- Zr3Pd2In in P4/mmm, neutral Pd vacancy, 24-atom cell: DFT-r2SCAN DOS within ~0.4 eV of EF 0.891 states/eV per atom
- Chevrel-phase SrMo6Se8, Ti_Mo center, 1 in 12: DFT-HSE06 (remark: doubtful: the average over energy may be far from the value at the Fermi level itself, and can even change the other way) DOS within ~0.4 eV of EF 0.170 states/eV per atom
- Ba2NiPtGe6 in Amm2: DFT-PBEsol DOS within ~0.4 eV of EF 0.353 states/eV per atom, excess enthalpy over a mechanical mixture of I4mm BaNiGe3 and I4mm BaPtGe3 -0.435 meV atom⁻¹
- SrMg4AgZn2 in R-3m, Mg_i^0 center, 32-atom cell: HISS DOS within ~0.4 eV of EF 0.340 states/eV per atom
- TiTa5W6 in Immm: DFT-PBEsol DOS within ~0.4 eV of EF 0.873 states/eV per atom, G_Hill 75.42 GPa, Hill-averaged Young's modulus 205.7 GPa, polycrystalline Poisson's ratio ν (Hill average) 0.363, aggregate compressional wave velocity VP 4.499 km/s, shear sound speed (polycrystalline) 2.083 km/s
- Nb2VMo in Fm-3m, Mo_V^0 center, 32-atom cell: DFT (LDA) DOS within ~0.4 eV of EF 1.188 states/eV per atom
- V5Au in P2/m: DFT-HSE06 DOS within ~0.4 eV of EF 0.629 states/eV per atom
- Au2In3 in P-3m1, Ag_Au center, 16.7% Ag: DFT-HSE06 DOS within ~0.4 eV of EF 0.303 states/eV per atom
- MoNi6Al in P4/mmm: DFT-PBEsol DOS within ~0.4 eV of EF 0.794 states/eV per atom
- Sr2Au4Al3Ge in P-4m2, Ga substituting for Ge, 1 in 4: DFT-PBEsol DOS within ~0.4 eV of EF 0.418 states/eV per atom
- Zr2NiSi3 in Fmmm, V_Si^0 center (site 2 of 2), 24-atom cell: DFT-PBEsol DOS within ~0.4 eV of EF 0.454 states/eV per atom
- LiNb2O4 in Pnnm: DFT-r2SCAN DOS within ~0.4 eV of EF 0.492 states/eV per atom
- beta-molybdenum digermanide in I4/mmm, Cd_Ge center, 1 in 18: DFT-PBEsol DOS within ~0.4 eV of EF 0.331 states/eV per atom
- PdPt3Si4 in Pm: DFT-PBEsol DOS within ~0.4 eV of EF 0.253 states/eV per atom, G_Hill 75.88 GPa, Hill-averaged Young's modulus 200.9 GPa, highest Gamma-point phonon wavenumber of the calculated cell 403.8 cm-1, excess enthalpy over a mechanical mixture of Pnma PtSi and Pnma PdSi -6.842 meV atom⁻¹, polycrystalline Poisson's ratio ν (Hill average) 0.324
- D019 Ti3Sn, Li_Sn center, 1 in 6: r²SCAN+D3(BJ)+SOC DOS within ~0.4 eV of EF 1.020 states/eV per atom
- Bi2AsSe in R-3m, As_Bi^0 center, 28-atom cell: DFT-PBEsol DOS within ~0.4 eV of EF 0.473 states/eV per atom
- TaN in P-62m, Lu substituting for Ta (6-fold site), 1 in 18: DFT-r2SCAN DOS within ~0.4 eV of EF 0.122 states/eV per atom
- V4AlC2 in Cmcm, B_C center, 1 in 12: DFT-HSE06 DOS within ~0.4 eV of EF 0.379 states/eV per atom
- Nb7Au in P4/mmm, Ta_Nb center (site 3 of 3), 1 in 28: SOGGA DOS within ~0.4 eV of EF 0.857 states/eV per atom
- Mg4IrCu3 in P4/mmm: rMS-RPBEl DOS within ~0.4 eV of EF 0.372 states/eV per atom
- Ti3SiC in Pnma: HISS DOS within ~0.4 eV of EF 0.401 states/eV per atom
- Hf2VTe6 in P-1: MS-PBEl DOS within ~0.4 eV of EF 0.346 states/eV per atom, spin polarization P close to the Fermi level 38.11 %, maximum spin magnetic moment on a single atom 1.794 Bohr magnetons
- Ru5Rh2Al7 in P2/m, Cu_Rh center, 1 in 4: AM05 DOS within ~0.4 eV of EF 0.573 states/eV per atom
- PtPdF5 in C2/c, neutral Cu interstitial, 28-atom cell: AM05 DOS within ~0.4 eV of EF 0.602 states/eV per atom, total spin moment ms of the cell 0.001 Bohr magnetons, maximum spin magnetic moment on a single atom 0.000 Bohr magnetons